With r²SCAN, we obtain for ordered SnSe₀.₅S₁.₅ (#166) a density of 4.47 g/cm³, an energy above competing phases of 10 meV/atom and a cohesive energy of 3.45 eV/atom.